## Zn3Hg3Se5Te (P3m1), neutral Hg self-interstitial (Hg_i), 36-atom cell
DFT-PBEsol results
computed gap between filled and empty levels: 0.082 eV

## SiGe (R-3m), In dopant on a Si site (InSi), 1 in 14
WC results
computed gap between filled and empty levels: 0.000 eV

## Al2Ga3As5 (Cm), Cd dopant on a Ga site (CdGa) (site 1 of 3), 1 in 9
DFT-r2SCAN results
computed gap between filled and empty levels: 0.000 eV

## SnSiC2 (P3m1), neutral Sn vacancy defect (VSn) (site 3 of 3), 36-atom cell
DFT-PBE results
remark: doubtful: the moment doesn't fit the electron count, so bands are partly filled on this k-mesh
computed gap between filled and empty levels: 0.000 eV